DFT-r2SCAN gives SrTcPH [P4/nmm] a volume-normalized absorption cross section of a small nanosphere in water (400–700 nm) of 15 μm²/μm³ and a volume-normalized absorption cross section of a small nanosphere in water (700–1350 nm) of 9.0 μm²/μm³. DFT-r2SCAN gives YRh₂Sn [P6₃/mmc] a Re εr at 633 nm wavelength of -5.9 and an imaginary part of the relative permittivity at 633 nm of 17.